Computed values

crystal; system; method; remark; electron energy at the ionization cross section maximum [eV]
gaseous SiFI2; name: fluorodiiodosilyl radical; binary-encounter-Bethe (BEB) theory on G0W0 levels//ωB97X-D3(BJ); not checked against measurements; 59
gaseous BH2(AsH3); name: (arsine)dihydridoboron; binary-encounter-Bethe (BEB) theory on G0W0 levels//ωB97X-D3(BJ); not checked against measurements; 58